Computed values

According to HSE06 hybrid DFT, monoclinic Pb3In4GeTe4 [No. 8] (remark: doubtful: it includes the strain energy of another functional's geometry) has a formation energy of -0.18 eV/atom.